NbCdI4 (C2/m, No. 12) by rev-vdW-DF2 → V/N 34 Å^3/atom
InSeCl7 (P1, No. 1), under 4 GPa by MACE-MPA-0+D3(BJ) (machine-learned potential) → V/N 24 Å^3/atom
Ba5Mg (Cmmm) by PET-OMat-S (machine-learned potential) → B0 9 GPa
MnCo2Sn (Fm-3m, No. 225), biaxial ε∥ = +1.5%, (111) plane by TM → magnetic moment per atom 1.3 μB per atom; vs expt.: unstrained MnCo2Sn (Fm-3m): saturation moment per atom 1.24 μB (low temperature compared to Tc, SQUID magnetometry)
In2GaP2As (Cm, No. 8) by PBEsol → effective mass of electrons 0.04 m_0
Lu2Pt3PdGa2 (P3m1, No. 156) by MACE-MPA-0 (machine-learned potential) → V/N 18 Å^3/atom
SnNS3 (R-3, No. 148) by r2SCAN+rVV10 → electronic DOS in a window of about ±0.2 eV centered on the Fermi energy 0.239 states/eV per atom
Pb4SbAsBr2 (I-4m2) by SOGGA (remark: without LO-TO splitting) → highest optical phonon frequency at Γ 175 1/cm
Sr3Sc2O6 (I4/mmm), +6.75% shear strain between [100] and [001] by optB88-vdW → hole effective mass (harmonic mean over directions) 1.293 m_0, E(ε) − E(0) 10.37 meV/atom, shear stress 3.272 GPa
WPd2Au (R-3m, No. 166) by PBEsol → lowest zone-center optical phonon frequency (negative if imaginary) 51.59 1/cm
NbSi (Cmmm, No. 65) by r2SCAN → cell parameter a 3.559 Å, unit cell dimension b 4.681 Å, cell parameter along the c axis 3.764 Å, density 6.407 g/cm3, mean nearest-neighbor separation 2.590 Å, minimum pair distance r_min around Nb sites 2.590 Å
Y2Sn3Si2 (C2/m, No. 12) by r2SCAN → average Sn-site bond length (first coordination sphere) 3.170 Å
Pd5AuSn4 (Immm) by PBEsol → V/N 19 Å^3/atom
Zr3VO (Cmcm, No. 63), nonmagnetic calculation by HSE06 → calculated energy band gap 0.0 eV
Y3TaO7 (Cmcm, No. 63) by r2SCAN (remark: doubtful) → effective mass of electrons 1.46 m_0
Mn2Cu2N (P4/mmm, No. 123) by PBEsol → magnetic moment per atom 1.2 μB per atom
IrCuS4 (Cmmm) by N12 → formation energy from the elements 0.2 eV/atom
RuFe2ZnC (P4/mmm, No. 123), under 10 GPa by r2SCAN → magnetic moment per atom 0.9 μB per atom
Ti2PtSiGe (Immm) by PET-OMat-S (machine-learned potential) → G_VRH 78.56 GPa, VRH Young's modulus 200.9 GPa, highest zone-center phonon frequency of the computed cell 465.4 1/cm, configurational energy (Pmc21 ordering taken as zero) -5.175 meV/atom, ν (Hill average) 0.279, polycrystalline longitudinal sound velocity 5.517 km/s
Zn4HfGeO8 (C2/m, No. 12) by HSE06 → V/N 11 Å^3/atom
USn3 (P4/mmm, No. 123), biaxial ε∥ = +3%, (110) plane by HSE06 → calculated energy band gap 0.0 eV; vs expt.: unstrained USn3 (Pm-3m): band gap 0 eV (a metal, no gap)
Cd3SSe2 (P3m1), +3.6% uniaxial strain along [0001] by PBE0@PBE → calculated Eg (direct) 2.009 eV
SnAu2InBi (P3m1) by MACE-MPA-0 (machine-learned potential) (remark: without LO-TO splitting) → highest optical phonon frequency at Γ 150 1/cm
Y4GaInN6 (C2/m, No. 12) by HSE06 → calculated Eg (direct) 2.463 eV
SrSbO3 (C2/m, No. 12) by HSE06 → B0 143 GPa
antiperovskite Sc3InN, under uniaxial strain of +1.5% in the [001] direction by TPSS → electronic DOS in a window of about ±0.2 eV centered on the Fermi energy 0.495 states/eV per atom, E(ε) − E(0) 1.834 meV/atom, uniaxial tensile stress (negative in compression) 2.930 GPa
Zn4SiGe3As8 (C2) by r2SCAN → calculated energy band gap 0.0 eV
NbMnNi2 (I4/mmm, No. 139), lattice fixed to that of MoMnNi2 by PBEsol → magnetic moment per atom 0.5 μB per atom
C4H4BI3N2 (P-1, No. 2) by HSEsol+SOC → calculated Eg (direct) 2.413 eV
Zr4TaGe3 (I4/mcm, No. 140) by PET-OMat-S (machine-learned potential) → formation energy from the elements -0.7 eV/atom
C2Cl4N3P (Cmcm, No. 63), biaxial ε∥ = -0.75%, (010) plane by HSE06+D3 → cell parameter a 7.235 Å, unit cell dimension b 12.93 Å, cell parameter along the c axis 8.701 Å, density 1.948 g/cm3, mean nearest-neighbor separation 1.553 Å, minimum first-shell coordination distance d_min of C 1.306 Å
Cr2Pt9Cu (I4/mmm, No. 139), 67% unlike-species pairs, I4/mmm ordering by vdW-DF2 (remark: doubtful: it includes the strain energy of another functional's geometry) → configurational energy (P4/mmm ordering taken as zero) 2.546 meV/atom